Computed values

Q: What does r2SCAN+rVV10 give for a slab model of the monoclinic ZrO2 (001) surface (P21/c, free-standing, 6 cation layers) (with 2 HF taken up on each face per 27 Å² cell) (remark: not checked against measurements)?
A: The effective coordination number in cation layer 1 from the surface, averaged over both faces is 6.8, the effective coordination number in cation layer 2 from the surface, averaged over both faces is 6.7 and the effective coordination number in cation layer 3 from the surface, averaged over both faces is 6.8.

Q: What does r2SCAN+rVV10 give for an isolated slab with 3 metal-atom layers built from bulk ferroelectric Pca21 HfO2 in the (011) orientation (polar axis c, bare, faces named by its polarization as cut) (remark: not checked against measurements; the film left that phase as it relaxed, and what it became depends on the search)?
A: The CN_eff (cation layer 1 from the polarization's positive face) is 4.7, the CN_eff (cation layer 2 from the polarization's positive face) is 5.4 and the CN_eff (cation layer 3 from the polarization's positive face) is 4.9.